DFT results

[HISS] O at an interstitial site in a-InGaZnO4, site with a peroxo group for q = 0, binding Ga (1.91 Å) and In (2.63 Å) through one O, and two In (2.17, 2.24 Å) through the other (remark: a learned potential made the glass; not checked against measurements, and a related check on crystals missed; a single hole may be bound too weakly; one site in one model; includes a lasting rearrangement of the glass; a lower form of another sort isn't counted): effective correlation energy U = -1.14 eV
[HSE06 (relaxed in HSE06)] self-trapped-hole peroxide state (q = +2) in a-In-Ga-Zn-O with In:Ga:Zn = 2:1:1, in a few-Å radius around an O site at the VB edge, original nearest neighbors Zn 1.92 Å, In 2.06 Å, In 2.13 Å (remark: a learned potential made the glass; not checked against measurements, and a related check on crystals missed; one site in one model): effective correlation energy U = -0.50 eV